First-principles data

- low-density amorphous InGaZnO4 (5.24 g/cm³), Ga atom (neighbours O at 1.81, 1.83, 1.84 and 1.87 Å; nearest metal Zn at 2.71 Å), defect-free, quenched sample 4: r2SCAN ΔSCF (remark: not checked against measurements; a learned potential made the glass) XPS chemical shift ΔEb of the Ga 2p level relative to its mean in the defect-free film -0.01 eV